| formula | space group | system | lab value | theory | remark | result |
|---|---|---|---|---|---|---|
| Ru5Pt3 | P-6m2 | +2.4% biaxial strain in the (0001) plane, other dimensions held | - | r2SCAN | - | density of states within about 0.2 eV of the Fermi energy 1.160 states/eV per atom; E_strained − E_unstrained 33.81 meV per atom; half-trace of the in-plane stress tensor (compression negative) 14.89 GPa |
| BiFeO3 | R3c, rhombohedral | +0.5% biaxial strain in the (0001) plane | unstrained BiFeO3 (R3c): ordered moment 3.75 μB (for Fe) | PBEsol | not the ground state | density of states within about 0.2 eV of the Fermi energy 0.609 states/eV per atom; spin polarization near E_F -63.14 %; max. atomic spin moment m_s 2.825 μ_B; E_strained − E_unstrained 0.359 meV per atom; half-trace of the in-plane stress tensor (compression negative) 1.250 GPa |
| Nb2SSe3 | - | two-dimensional (2D) nanosheet | - | GFN1-xTB (tight binding) | - | density of states within about 0.2 eV of the Fermi energy 1.476 states/eV per atom |
| Pb2CGe | P3m1, trigonal | - | - | PBE | - | density of states within about 0.2 eV of the Fermi energy 0.329 states/eV per atom |
| Cr3V2N5 | R-3m | at 15 GPa | - | MS2 | doubtful | density of states within about 0.2 eV of the Fermi energy 0.248 states/eV per atom; spin polarization near E_F -96.25 %; max. atomic spin moment m_s 2.478 μ_B |
| SrScB4C4 | P4/m, tetragonal | - | - | PBE+SOC | - | density of states within about 0.2 eV of the Fermi energy 0.119 states/eV per atom |
| Mn3AuZn2 | P-3m1, trigonal | - | - | PBE | - | density of states within about 0.2 eV of the Fermi energy 0.767 states/eV per atom; spin polarization near E_F -53.27 %; max. atomic spin moment m_s 3.481 μ_B |
| MoSiAs | P4/nmm, tetragonal | - | - | r2SCAN | - | density of states within about 0.2 eV of the Fermi energy 0.537 states/eV per atom |
| B2 IrAl | Pm-3m | - | - | r2SCAN | doubtful | density of states within about 0.2 eV of the Fermi energy 0.233 states/eV per atom |
| alpha-MnTe | P63/mmc, hexagonal | - | - | PBEsol | doubtful | density of states within about 0.2 eV of the Fermi energy 0.350 states/eV per atom |
| Al4P3As | R-3m | - | - | PBE | - | density of states within about 0.2 eV of the Fermi energy 0.292 states/eV per atom |
| PdNiSn2 | Pmc21 | +3% uniaxial strain along [010] | - | PBEsol | - | density of states within about 0.2 eV of the Fermi energy 0.294 states/eV per atom; σ (uniaxial, tension positive) 1.784 GPa |
| TaW2Mo | P2/m | +2% uniaxial strain along [010], other dimensions held | - | PBE | - | density of states within about 0.2 eV of the Fermi energy 0.387 states/eV per atom; mean Fermi velocity ⟨v_F⟩ 7.347 10⁵ m/s; E_strained − E_unstrained 8.103 meV per atom; σ (uniaxial, tension positive) 7.976 GPa |
| Hf3P2S3 | P-62m, hexagonal | +3.6% uniaxial strain along [11-20] | - | PBEsol | - | density of states within about 0.2 eV of the Fermi energy 0.142 states/eV per atom; σ (uniaxial, tension positive) 6.682 GPa |
| NaAlPb | P4/nmm, tetragonal | - | - | PBEsol | doubtful | density of states within about 0.2 eV of the Fermi energy 0.203 states/eV per atom |
| VSi4C5 | Imm2, orthorhombic | on the lattice of NbSi4C5 | - | PBEsol | - | density of states within about 0.2 eV of the Fermi energy 0.304 states/eV per atom; spin polarization near E_F 89.79 %; max. atomic spin moment m_s 0.686 μ_B |